Computed values

r²SCAN+U shifted to the HSE06 gap run on BaCoNbO5 in C2/c finished: refractive index (589 nm, 28° from c) = 2.20, n_b(589 nm) = 2.33, refractive index at 589 nm in a direction 49° from the a axis = 2.36
HSE06 run on Cl6 Ir1 Sr1 in C2/c, No. 15 finished: maximum magnitude of the atomic-sphere moment μ(Ir) = 0.57 μB
r2SCAN run on Ga12 La4 Ni1 in Im-3m, No. 229 finished: mean La Bader volume = 21.6 Å^3, mean Ni Bader volume = 16.8 Å^3, mean Ga Bader volume = 20.4 Å^3
r²SCAN+rVV10 shifted to the HSE06 gap run on C4H10I3NZr in P-1, No. 2 finished: lowest photon energy with direct absorption coefficient α_dir ≥ 1 μm⁻¹ = 3.12 eV, calculated absorption onset relative to the band gap = 0.21 eV, lowest photon energy with direct absorption coefficient α_dir ≥ 10 μm⁻¹ = 3.53 eV, absorption coefficient at 589 nm from direct transitions = 0.00 per μm, ideal solar conversion efficiency of a 0.5 micron thick PV cell without phonon-assisted absorption = 4.0 %
r2SCAN run on FeCu3Al6 in P3m1 (remark: metallic, and in good metals electrons carry most of the heat) finished: bulk-to-shear modulus ratio = 1.39, longitudinal wave speed c_L = 6.92 km s⁻¹, transverse wave speed c_T = 4.19 km s⁻¹, average sound velocity = 4.63 km s⁻¹, Debye temperature T_D = 568 K, κ_L,min = 1.4 W/(m K)
r²SCAN+rVV10 run on C9H6O2 in P-1, No. 2 finished: elastic stiffness constant C45 = -3.8 GPa, elastic stiffness constant C46 = 2.3 GPa, elastic stiffness constant C56 = 1.2 GPa
r²SCAN+U run on BaSr2Y2Cu2PtO10 in Cm finished: calculated smallest direct band-gap energy E_g,dir = 1.98 eV, bandgap calculated with spin–orbit coupling (SOC) = 1.77 eV
r2SCAN run on Au1 Mg4 Sc5 in P4/mmm, No. 123 finished: mean Sc Bader volume = 16.6 Å^3, mean Mg Bader volume = 26.4 Å^3, mean Au Bader volume = 34.4 Å^3